formula, symmetry, functional, formation energy from the elements [eV per atom]
LaCeGe₄, I4̄m2, r2SCAN, -0.70
NaCu₃TiSe₄, P4̄3m, r2SCAN, -0.80
PtBi3Te, P21/m, r2SCAN+rVV10, -0.15
Na2TiSi4O11·2H2O, P21/c, r2SCAN, -2.48